Computed values

| Compound | Symmetry | System | Theory | Remark | Result |
|---|---|---|---|---|---|
| 4H-SiC | P6₃mc | substitutional Ta impurity at the Si site, 4H polytype, charge 0, spin 1/2, on the quasi-cubic site of Si, about C1 symmetry, nucleus: Ta with 5 C at 2.02 to 2.92 Å, part of the defect and with the most spin | PBEsol on HSE06 geometries | not fully relaxed | Voronoi spin population of the atom 0.466 electrons |
| HfO2 | Pca21 | F on O's site next to Sc on Hf's site, charge -1, spin 1/2, on the O site with 3 Hf at a mean 2.10 Å, about C1 symmetry, nucleus: Sc with 6 O at 2.11 to 2.36 Å and 1 F at 2.14 Å, part of the defect, 3.89 Å from the atom with the most spin | PBEsol on HSE06 geometries | this charge is never the stable one; the electron may be partly the host's own | Voronoi spin population of the atom 0.014 electrons |
| Si | - | Li in an interstitial position paired with a substitutional Pt impurity, charge -1, spin 1, about Cs symmetry, nucleus: Si with 1 Pt at 2.33 Å, 3 Si at 2.34 to 2.35 Å and 1 Li at 2.63 Å, 2.33 Å from the atom with the most spin | HSE06 | the ground state is unsure; sensitive to the k-mesh | Voronoi spin population of the atom 0.124 electrons; net s-electron spin within the atom's projector augmented-wave sphere 0.002 electrons; p-projected spin magnetization within the atom's PAW sphere 0.030 electrons; integrated d spin density inside the atomic PAW sphere 0.008 electrons |
| monoclinic ZrO₂ | - | substitutional Cl impurity at the O site paired with a substitutional Ca impurity at the Zr site, charge -2, spin 1/2, on the O site with 3 Zr at a mean 2.09 Å, about C1 symmetry, nucleus: Zr with 6 O at 2.05 to 2.29 Å and 1 Cl at 2.47 Å, with the most spin | HSE06 | - | Voronoi spin population of the atom 0.394 electrons; net s-electron spin within the atom's projector augmented-wave sphere 0.030 electrons; integrated d spin density inside the atomic PAW sphere 0.288 electrons; f-orbital spin population in the atom's PAW sphere 0.001 electrons |
| cubic diamond (C) | - | substitutional S impurity, charge -1, spin 1/2, about C2v symmetry, nucleus: C with 3 C at 1.52 to 1.53 Å and 1 S at 1.79 Å, 1.79 Å from the atom with the most spin, mean of 2 alike | r2SCAN on HSE06 geometries | probably depends on the cell's size | Voronoi spin population of the atom 0.084 electrons |
| Si₂N₂O | Cmc2₁ | N-on-O antisite defect paired with a substitutional B impurity at the Si site, charge +1, spin 1/2, about C1 symmetry, nucleus: Si with 1 O at 1.60 Å and 3 N at 1.69 to 1.83 Å, 2.74 Å from the atom with the most spin | HSE06 | - | Voronoi spin population of the atom 0.015 electrons; net s-electron spin within the atom's projector augmented-wave sphere 0.004 electrons; p-projected spin magnetization within the atom's PAW sphere 0.008 electrons; integrated d spin density inside the atomic PAW sphere 0.003 electrons |
| α-Al2O3 | R-3c | interstitial Ta, charge 0, spin 1/2, about C1 symmetry, nucleus: Ta with 6 O at 2.16 to 2.22 Å and 2 Al at 2.31 Å, part of the defect and with the most spin | HSE06 | - | Voronoi spin population of the atom 0.674 electrons; net s-electron spin within the atom's projector augmented-wave sphere 0.097 electrons; p-projected spin magnetization within the atom's PAW sphere -0.001 electrons; integrated d spin density inside the atomic PAW sphere 0.642 electrons |
| gallium phosphide GaP | - | H in an interstitial position paired with a substitutional N impurity at the P site, charge 0, spin 1/2, about C3v symmetry, nucleus: Ga with 4 P at 2.35 to 2.36 Å, 3.7 Å from the atom with the most spin, mean of 3 alike | PBEsol on HSE06 geometries | - | Voronoi spin population of the atom 0.024 electrons |
| MgO | Fm-3m | Fe on Mg's site, charge -1, spin 3/2, about D2h symmetry, nucleus: Fe with 6 O at 2.22 to 2.23 Å, part of the defect and with the most spin | HSE06 | - | Voronoi spin population of the atom 2.855 electrons; net s-electron spin within the atom's projector augmented-wave sphere 0.009 electrons; p-projected spin magnetization within the atom's PAW sphere 0.009 electrons; integrated d spin density inside the atomic PAW sphere 2.809 electrons |
| wurtzite AlN | P63mc | C on N's site next to Ga on Al's site, charge 0, spin 1/2, about C1 symmetry, nucleus: C with 1 Ga at 1.93 Å and 3 Al at 1.94 to 2.04 Å, part of the defect and with the most spin | r2SCAN on HSE06 geometries | - | Voronoi spin population of the atom 0.599 electrons |
| hafnium zirconium oxide HfZrO₄ | Pc | substitutional Mn impurity at the Hf site, polar orthorhombic phase, Hf and Zr in alternate (001) planes, charge +1, spin 2, about C1 symmetry, nucleus: Mn with 6 O at 1.87 to 1.99 Å, part of the defect and with the most spin | PBEsol on HSE06 geometries | a state with opposed spins is lower; the ground state is unsure | Voronoi spin population of the atom 2.723 electrons |
| rutile (TiO₂) | - | substitutional F impurity at the O site paired with a substitutional Al impurity at the Ti site, charge -1, spin 1/2, about C1 symmetry, nucleus: Ti with 6 O at 1.98 to 2.04 Å, with the most spin | r2SCAN on HSE06 geometries | - | Voronoi spin population of the atom 0.495 electrons |
| zinc-blende SiGe | - | substitutional Ni impurity at the Si site, an ordered alloy, charge -1, spin 1/2, about Cs symmetry, nucleus: Ge with 1 Ni at 2.35 Å and 3 Si at 2.39 to 2.44 Å, 2.35 Å from the atom with the most spin, mean of 2 alike | DD-PBE0 on HSE06 geometries | not the lowest state that a search found; not HSE06's ground state | Voronoi spin population of the atom 0.089 electrons |
| Ge | - | substitutional Ta impurity, at the measured lattice, charge -1, spin 1, about Td symmetry, nucleus: Ge with 3 Ge at 2.44 Å and 1 Ta at 2.52 Å, 2.52 Å from the atom with the most spin, mean of 4 alike | DD-PBE0 on HSE06 geometries | - | Voronoi spin population of the atom 0.058 electrons |
| cassiterite (SnO₂) | - | substitutional Ag impurity at the Sn site, charge 0, spin 1/2, about C2h symmetry, nucleus: Sn with 6 O at 2.02 to 2.07 Å, 3.21 Å from the atom with the most spin, mean of 2 alike | HSE06 | - | Voronoi spin population of the atom -0.001 electrons; net s-electron spin within the atom's projector augmented-wave sphere -0.003 electrons; integrated d spin density inside the atomic PAW sphere 0.001 electrons |
| alpha-quartz SiO2 | P3221 | Hf on Si's site next to Sn on Si's site, charge +1, spin 1/2, about C1 symmetry, nucleus: Hf with 6 O at 1.89 to 2.76 Å, part of the defect, 2.28 Å from the atom with the most spin | DD-PBE0 on HSE06 geometries | - | Voronoi spin population of the atom -0.013 electrons |